Calculated properties

Task: estimate the a mean-field microkinetic model on r2SCAN+rVV10//rev-vdW-DF2 (worse than guessing on published processes) result for thermal ALD of TaSi2 on Si-terminated TaSi2(10-12) from Ta((CH3)3CN)(N(CH3)2)3, then SiHCl3, then H2 (doses: 10 Pa for 2 s then 100 Pa for 10 s then 100 Pa for 10 s, with 5 s purges) (remark: this model missed its lab check; growth from the precursor alone may be false; the model has no sink for the precursor's carbon, so any that stays limits growth; saturation is unsure, as dense layers rebuild the surface; no growth of TaSi2, with solid Si3N4 favoured; that may be false, as this functional puts deposition too far uphill; not yet steady).
Answer: net GPC (Si, 200 °C) -0.043 atoms/nm², net GPC (Ta, 200 °C) 0.00 atoms/nm², net GPC (Si, 300 °C) 0.0053 atoms/nm² and net GPC (Ta, 300 °C) 0.00 atoms/nm²

Q: What does a mean-field microkinetic model on r2SCAN+rVV10//rev-vdW-DF2 (worse than guessing on published processes) give for TiSi2 growth on the Si-terminated (111) surface of C54-phase TiSi2 by thermal ALD with Ti(N(CH3)2)4 first and Si3H8 second (doses: 10 Pa for 2 s then 100 Pa for 10 s, with 5 s purges) (remark: this model missed its lab check; growth from the precursor alone may be false; the model has no sink for the precursor's carbon, so any that stays limits growth; saturation is unsure, as dense layers rebuild the surface; no growth of TiSi2, with solid SiC favoured; that may be false, as this functional puts deposition too far uphill)?
A: The net GPC (Si, 100 °C) is 0.00 atoms/nm², the net GPC (Ti, 100 °C) is 0.00 atoms/nm², the net GPC (Si, 200 °C) is 0.016 atoms/nm² and the net GPC (Ti, 200 °C) is 0.0080 atoms/nm².